Calculated properties

r2SCAN+rVV10 run on Ni5RuTa2 in Cmmm finished: computed Eg = 0.00 eV